Calculated properties

crystal  symmetry  system  theory  remark  result
face-centered cubic Zr  -  substitutional Hf impurity, 1 out of 27  AM05  -  density of states within about 0.4 eV of the Fermi level 1.495 states/eV per atom
Hf2CoNiSi2  R3m  -  r2SCAN+rVV10  -  density of states within about 0.4 eV of the Fermi level 0.761 states/eV per atom; spin polarisation near the Fermi level -33.72 %; largest spin moment on one atom 0.657 μB
BaNiSnGe2  I4mm  Ag-on-Ni substitution, 1 out of 5  PBEsol  -  density of states within about 0.4 eV of the Fermi level 0.359 states/eV per atom
Sr3Mg2Au4Ga2  P-3m1  neutral Sr-site vacancy (12-fold site), 33-atom supercell  r2SCAN+D3(BJ)+SOC  -  density of states within about 0.4 eV of the Fermi level 0.481 states/eV per atom
Ta4Co7IrAl4  Fd-3m  pair in the far arrangement  HSEsol  -  density of states within about 0.4 eV of the Fermi level 0.130 states/eV per atom; spin polarisation near the Fermi level 94.45 %; net spin moment of the cell 16 μB; largest spin moment on one atom 1.484 μB
CrFe4Ir  F-43m  -  PBEsol  doubtful  density of states within about 0.4 eV of the Fermi level 0.918 states/eV per atom; spin polarisation near the Fermi level 7.78 %; largest spin moment on one atom 1.997 μB
La3InSn3  P-1  -  r2SCAN+SOC  -  density of states within about 0.4 eV of the Fermi level 0.642 states/eV per atom
MgZr2Sn  I4/mmm  neutral Mg-on-Zr antisite, 36-atom cell  HSE06  -  density of states within about 0.4 eV of the Fermi level 0.513 states/eV per atom
B11 TiAg  P4/nmm  Y substituting for Ti, 1 in 16  TPSS  -  density of states within about 0.4 eV of the Fermi level 0.596 states/eV per atom
MgAg5Bi2Se8  I-4m2  far pair  PBEsol  -  density of states within about 0.4 eV of the Fermi level 0.508 states/eV per atom; interaction energy of the pair (negative for attraction) -0.024 eV
ZrCuGe2  P4/nmm  -  r2SCAN  -  density of states within about 0.4 eV of the Fermi level 0.362 states/eV per atom
damiaoite (PtIn2)  -  Ga-on-In substitution, x_Ga = 6.25%  HSE06  -  density of states within about 0.4 eV of the Fermi level 0.365 states/eV per atom
Ta2Si  I4/mcm  In-on-Si substitution, x_In = 12.5%  r2SCAN  -  density of states within about 0.4 eV of the Fermi level 0.555 states/eV per atom
ScZrTiAl  P4/nmm  neutral Zr antisite on the Ti site, 32-atom supercell  HSE06  -  density of states within about 0.4 eV of the Fermi level 0.724 states/eV per atom
Y3Sc3IrTe2  P31m  -  r2SCAN  -  density of states within about 0.4 eV of the Fermi level 0.915 states/eV per atom
Zr2TiIr2In3  Amm2  -  PBEsol  -  density of states within about 0.4 eV of the Fermi level 0.475 states/eV per atom
L12 TiPt3  Pm-3m  -  PBEsol+SOC  -  density of states within about 0.4 eV of the Fermi level 0.742 states/eV per atom
TaW2  I4/mmm  neutral N in an interstitial position, 27-atom supercell  HSE06  -  density of states within about 0.4 eV of the Fermi level 0.269 states/eV per atom
HfPd9Bi2  P4/mmm  neutral Hf interstitial, 24-atom cell  r2SCAN  -  density of states within about 0.4 eV of the Fermi level 0.470 states/eV per atom
Y2RhSi2  C2/m  neutral Si-site vacancy (next to 3 Rh, 1 Si and 5 Y), 30-atom supercell  r2SCAN  -  density of states within about 0.4 eV of the Fermi level 0.558 states/eV per atom
Au3Ag  Cmmm  -  PBEsol  doubtful  density of states within about 0.4 eV of the Fermi level 0.271 states/eV per atom
TiIr2Al8  Immm  Pb substituting for Al (next to 7 Al, 3 Ir and 1 Ti), 2.5% Pb  r2SCAN+SOC  doubtful: the average over energy may be far from the value at the Fermi level itself, and can even change the other way  density of states within about 0.4 eV of the Fermi level 0.296 states/eV per atom
L12 Ag3In  -  Y-on-Ag substitution, 1 out of 24  HSE06  -  density of states within about 0.4 eV of the Fermi level 0.288 states/eV per atom
Li2IrSi3  P63/mmc  -  PBEsol  -  density of states within about 0.4 eV of the Fermi level 0.296 states/eV per atom; shear modulus (Hill average) 72.31 GPa; Young's modulus (Hill average) 180.9 GPa; elastic constant C11 199.8 GPa; elastic constant C12 71.60 GPa; elastic constant C13 64.27 GPa
Nb3Pd  Pm-3n  neutral Pd-site vacancy, 32-atom supercell  HISS  -  density of states within about 0.4 eV of the Fermi level 0.759 states/eV per atom
Ca5Ir3O12  P-62m  -  SCAN  -  density of states within about 0.4 eV of the Fermi level 0.502 states/eV per atom
A15 W3Si  -  Zn-on-Si substitution, 1 out of 8  LDA  -  density of states within about 0.4 eV of the Fermi level 0.435 states/eV per atom
Co5Ni2Ga  Amm2  Pb substituting for Ga, 1 in 4  r2SCAN  -  density of states within about 0.4 eV of the Fermi level 0.808 states/eV per atom; spin polarisation near the Fermi level -60.66 %; largest spin moment on one atom 1.995 μB
TiV5W6  Immm  -  r2SCAN+SOC  -  density of states within about 0.4 eV of the Fermi level 0.969 states/eV per atom
WSnS2Se2  -  Te-on-Se substitution (2-fold site) in a sheet, x_Te = 12.5%  r2SCAN  doubtful  density of states within about 0.4 eV of the Fermi level 0.344 states/eV per atom
Mg2Ni3B  R-3m  neutral Mg antisite on the Ni site, 24-atom supercell  mBEEF  -  density of states within about 0.4 eV of the Fermi level 0.400 states/eV per atom
Ti2Ir3Rh3  P-6m2  -  HISS  -  density of states within about 0.4 eV of the Fermi level 0.536 states/eV per atom